When a freestanding sheet of SnSe (-0.75% biaxial strain in its plane) is calculated with HSE06@PBE, the VBM depth below vacuum is 4.4 eV. When a sheet of Ge2SSe is calculated with WC, the VBM depth below vacuum is 4.2 eV. When a freestanding sheet of ordered Mg0.5Cd0.5Cl2 is calculated with DFT-r2SCAN, the VBM depth below vacuum is 8.4 eV. When a freestanding sheet of BiSb3Te6 is calculated with DFT-PBEsol, the VBM depth below vacuum is 5.1 eV. We ran HSE06@PBE on a freestanding sheet of Ge4SSeTe2 (+3% biaxial strain in its plane) and found that its VBM depth below vacuum is 4.7 eV. When a sheet of Bi2Te3 (+0.5% biaxial strain in its plane) is calculated with DFT-PBEsol, the VBM depth below vacuum is 5.4 eV. When a freestanding sheet of BiSbTe3 is calculated with DFT-HSE06, the VBM depth below vacuum is 5.5 eV. We ran DFT-PBEsol on a freestanding sheet of WTe2 and found that its VBM depth below vacuum is 4.8 eV. We ran HSEsol on a freestanding sheet of SnTe2 and found that its VBM depth below vacuum is 5.6 eV. When a freestanding sheet of P2Se3 (+2% uniaxial strain in its plane, at right angles to a shortest lattice vector, other dimensions held) is calculated with DFT-PBE, the VBM depth below vacuum is 5.4 eV. When a freestanding sheet of GaS (+2.4% biaxial strain in its plane) is calculated with DFT (LDA), the VBM depth below vacuum is 6.2 eV. We ran r²SCAN+rVV10 on a freestanding sheet of Bi5SbTe9 (+0.5% biaxial strain in its plane) and found that its VBM depth below vacuum is 5.5 eV. When a freestanding sheet of Mo3S4Se2 is calculated with PBE0@PBE (remark: doubtful), the VBM depth below vacuum is 5.9 eV. We ran LAK on a sheet of NbOBrI and found that its VBM depth below vacuum is 5.8 eV. When a freestanding sheet of PtTe2 is calculated with DFT-PBEsol, the VBM depth below vacuum is 4.8 eV. We ran DFT-PBE on a freestanding sheet of Sb2OTe2 (-1.5% biaxial strain in its plane) and found that its VBM depth below vacuum is 4.5 eV. When a freestanding sheet of MoTe2 (+4.5% uniaxial strain in its plane, at right angles to a shortest lattice vector, other dimensions held) is calculated with DFT (LDA), the VBM depth below vacuum is 5.2 eV. When a freestanding sheet of BiCl3 is calculated with DFT-PBE, the VBM depth below vacuum is 7.4 eV. We ran DFT-PBE on a freestanding sheet of MoSSe (remark: doubtful) and found that its VBM depth below vacuum is 6.0 eV. We ran DFT (LDA) on a sheet of W2MoS4Se2 (+3% biaxial strain in its plane) (remark: doubtful) and found that its VBM depth below vacuum is 6.0 eV. When a freestanding sheet of ordered In0.5Ga0.5S is calculated with PBE+D3(BJ) (remark: doubtful), the VBM depth below vacuum is 6.2 eV. We ran DFT-PBEsol on a freestanding sheet of PbO (+1.5% biaxial strain in its plane) and found that its VBM depth below vacuum is 4.6 eV. We ran HSE06@PBE on a freestanding sheet of WSSe and found that its VBM depth below vacuum is 5.5 eV. When a freestanding sheet of In4TeSeS2 is calculated with PBE+D3(BJ) (remark: doubtful), the VBM depth below vacuum is 5.6 eV. When a freestanding sheet of ZnSnTe2 (+1.5% biaxial strain in its plane) is calculated with DFT-PBE (remark: doubtful), the VBM depth below vacuum is 5.7 eV. When a freestanding sheet of HfSSe is calculated with DFT-HSE06, the VBM depth below vacuum is 6.2 eV. When a freestanding sheet of ZrS2 (on the lattice of SnS2) is calculated with DFT-r2SCAN, the VBM depth below vacuum is 6.8 eV. When a freestanding sheet of Sn2SbPCl2 is calculated with DFT-r2SCAN (remark: doubtful), the VBM depth below vacuum is 5.4 eV. We ran rVV10 on a freestanding sheet of GeSe (on the lattice of GeS) (remark: doubtful: it relaxed to a cell whose proportions differ from the given one's by over 8%) and found that its VBM depth below vacuum is 4.3 eV. When a sheet of ZrSeTe (+2% biaxial strain in its plane) is calculated with DFT-PBE, the VBM depth below vacuum is 4.9 eV. When a freestanding sheet of GeO is calculated with DFT-PBEsol, the VBM depth below vacuum is 5.7 eV. When a freestanding sheet of InSbS3 is calculated with DFT-PBE (remark: doubtful), the VBM depth below vacuum is 6.3 eV.